Simulation summary

| Compound | Space group | System | Method | Remark | Formation energy [eV] |
|---|---|---|---|---|---|
| Pt9Cu3B5 | P-62m, No. 189 | neutral B on the Pt site (3-fold site), pure-element reservoirs, 34-atom supercell | DFT-r2SCAN | - | 2.7 |
| AlBN2 | P-4m2, No. 115 | neutral N vacancy (next to 4 B), pure-element reservoirs, 32-atom supercell | MS1 | doubtful: it includes the strain energy of another functional's geometry | 6.5 |